Calculated properties

Mg_Co in CoSi2(110) (Co/Si-terminated, site depth 3.8 Å) / rev-vdW-DF2 / perpendicular height of magnesium measured from the outermost atoms of the clean surface -3.32 Å / off-site relaxation distance of magnesium 0.48 Å / d_min(Mg–Si) 2.59 Å / Bader charge of the magnesium atom 1.44 e / largest atomic displacement in the host lattice 0.71 Å